Simulation summary

CaIrO₄ in #14
functional: GGA-PBEsol
bulk modulus: 132 GPa

La₅In₃ in #140, (100) slab, t_film = 12.7 Å
functional: GGA-PBEsol
DOS near E_F (about ±0.2 eV): 1.242 states/eV per atom

PbGe2F6 in C2/m, (010) surface, 10.4 Å film
functional: r²SCAN
mean nearest-neighbour distance: 1.923 Å
z_max − z_min of the slab's atomic positions: 8.239 Å
minimum atomic pair distance r_min: 1.844 Å

Zr3Au2Zn4, (001) film, about 14 Å thick ({10-11} on the underlying hexagonal axes), with Mg for the outermost Zn
functional: r²SCAN
DOS near E_F (about ±0.2 eV): 0.545 states/eV per atom

LuCo₃B₂ in #191, neutral Co vacancy, cell size N_atoms = 36
functional: r²SCAN
mean radial displacement of the defect's first coordination shell (positive outward): -0.012 Å
maximum change in position of a host atom: 0.055 Å

CoSn₂ in #140, Rh at the Co position, substitution level 1/8
functional: DFT-LDA
DOS near E_F (about ±0.4 eV): 0.548 states/eV per atom

ZrSSe in #31, nanosheet, 5-layer stack
functional: rVV10
hole effective mass (harmonic mean over directions): 0.228 m_0

ZrTiGe in #189
functional: r²SCAN
DOS near E_F (about ±0.4 eV): 0.678 states/eV per atom
mixing energy relative to Zr₂Ge and Ti₂Ge in the P6̄2m structure: 158.5 meV per atom

Hf2TiGeO8 in P2/m, neutral O vacancy (next to 1 Hf and 2 Ti), 24-atom cell
functional: r²SCAN
computed largest eigenvalue gap in the neighborhood of the Fermi level: 2.136 eV
computed HOMO-LUMO energy gap ΔE_HL: 0.043 eV

Hf₄Se₅Te₃ in #156, P at the Se position (site 3 of 5), substitution level 1/15
functional: rev-vdW-DF2
remark: doubtful: the average over energy may be far from the value at the Fermi level itself, and can even change the other way
DOS near E_F (about ±0.4 eV): 0.218 states/eV per atom

Co2Ni3Cu2Al7 in Amm2
functional: r²SCAN
remark: doubtful: it includes the strain energy of another functional's geometry
ΔH_f: -0.5 eV/atom

ZrTiTe₄ in #10, Cu at the Ti position, substitution level 1/4
functional: rVV10
ΔE_sub: 2.8 eV

Zr2TiCu, (110) film, about 11 Å thick, with Ag for the outermost Cu
functional: HSE
DOS near E_F (about ±0.2 eV): 0.739 states/eV per atom

Cs2SnCl6 in P-3m1, (10-10) surface, 18.7 Å film
functional: vdW-DF2
VBM depth below vacuum: 6.7 eV

Y₅Ga₂Ge₂ in #8
functional: r²SCAN
volume: 24 Å3/atom

Sn₂OFBr in #67
functional: r²SCAN
hole effective mass (harmonic mean over directions): 1.511 m_0